ZnRhIrSi in F4̄3m, (110) face, film thickness 8.4 Å; HSEsol; E_vac − E_F: 5.12 eV
Al₂PdPtBa in Cmme, (110) face, film thickness 6.7 Å; HSE06; E_vac − E_F: 3.29 eV
LaBr₂ in R3m, 2D sheet, 2L; BEEF-vdW; E_vac − E_F: 4.30 eV
ZnV₄GeC₂ in P6̄m2, (112̄0) face, film thickness 7.3 Å; MVS; E_vac − E_F: 4.03 eV
Al₃Mo₅ in I4/mcm, (001) face, film thickness 11.1 Å; r2SCAN; E_vac − E_F: 4.42 eV
NiSrSi₃ in I4mm, (100) face, film thickness 12.4 Å; MGGAC; E_vac − E_F: 3.75 eV
Zn₃AuIr₂ in P4/mmm, (110) face, film thickness 4.4 Å; r2SCAN; E_vac − E_F: 4.81 eV
Cu₄NaS₄ in P3̄m1, (112̄0) face, film thickness 5.6 Å; r2SCAN; E_vac − E_F: 4.80 eV
Ta5W4Pd in P4/mmm, (110) surface, 9.1 Å film; r²SCAN+SOC; E_vac − E_F: 4.76 eV
BaZnAl2 in R-3m, (11-20) surface, 8.6 Å film; r2SCAN; E_vac − E_F: 3.33 eV
TaNiAl2, (110) film, about 8 Å thick (on the ordered crystal's own axes); optB88-vdW; E_vac − E_F: 4.65 eV
IrSc₂Mg in Fm3̄m, (110) face, film thickness 7.0 Å; HSE06; E_vac − E_F: 4.01 eV
Sn₆AuPt₂ in P3̄1m, (101̄0) face, film thickness 5.8 Å; LDA; E_vac − E_F: 4.51 eV
Sn₂Cu in Pnma, (100) face, film thickness 8.0 Å; HSEsol; E_vac − E_F: 4.29 eV
InCu3Au4Sn4 in C2/m, (100) surface, 19.9 Å film; r²SCAN+SOC; E_vac − E_F: 4.56 eV
Ti2VFe in P4/mmm, (110) surface, 4.1 Å film; HSE06; E_vac − E_F: 4.12 eV